According to DD-RSH-CAM, Cd_In in ordered In0.125Al0.875N in Cm, no. 8 (atomically ordered alloy) has a shortest Cd–N separation, defect charge +2 of 2.15 Å, a magnitude of the Cd displacement from its lattice site for defect charge +2 of 0.02 Å, a shortest Cd–N separation, defect charge +1 of 2.07 Å, a magnitude of the Cd displacement from its lattice site for defect charge +1 of 0.09 Å, a shortest Cd–N separation, defect charge 0 of 2.12 Å and a magnitude of the Cd displacement from its lattice site for defect charge 0 of 0.09 Å.

At the DD-RSH-CAM level, Cd_Si in α-Si3N4 (substitutional on Wyckoff letter c (multiplicity 6), nitrogen coordination number 4, mean neighbour distance 1.73 Å) (remark: this charge state isn't settled) shows a shortest Cd–N separation, defect charge +4 of 2.22 Å, a magnitude of the Cd displacement from its lattice site for defect charge +4 of 2.81 Å, a shortest Cd–N separation, defect charge +3 of 2.27 Å, a magnitude of the Cd displacement from its lattice site for defect charge +3 of 2.75 Å, a shortest Cd–N separation, defect charge +2 of 2.21 Å and a magnitude of the Cd displacement from its lattice site for defect charge +2 of 2.57 Å.